Computed values

aqueous-phase Si–C bond cleavage by H2O in Si(OH)3-CH2SiH3 (SiC or SiCO cluster model), no further explicit waters, etchant at 1 mol/L, direct path with no adduct / B3LYP-D4/C-PCM (remark: this method missed its lab check) / ΔG at 25 °C from the lower to the upper of the two points defining the ωB97M-V barrier: 223.1 kJ mol⁻¹
Si(NH2)3-NH2 + H2SO4 reaction in water (Si–N bond breaking, silicon nitride cluster model), explicit solvation by 3 extra waters, 1 molar etchant in preassociated form, associative channel / B3LYP-D4/C-PCM (remark: this method missed its lab check; ωB97M-V's Si-N barriers are far below those from measured etch rates) / ΔG at 25 °C from the lower to the upper of the two points defining the ωB97M-V barrier: 33.3 kJ mol⁻¹
aqueous oxidation of the Ge-Ge bond of GeH2(GeH3)-GeH3 (a cluster model of germanium) by H2O2 with F⁻, 3 more explicit waters, c(etchant) = 1 mol/L, etchant preassembled, oxidation in one step / B3LYP-D4/C-PCM (remark: this method missed its lab check; ωB97M-V's barriers for Ge and SiGe are far above those from measured etch rates) / ΔG at 25 °C from the lower to the upper of the two points defining the ωB97M-V barrier: 143.1 kJ mol⁻¹
the aqueous cleavage of the Si-As bond of SiH2(OH)-AsH2 (a cluster model of arsenic-doped silicon) by HF2⁻, 3 further explicit waters, etchant at 1 mol/L, associative path / B3LYP-D4/C-PCM (remark: this method missed its lab check) / ΔG at 25 °C from the lower to the upper of the two points defining the ωB97M-V barrier: 53.7 kJ mol⁻¹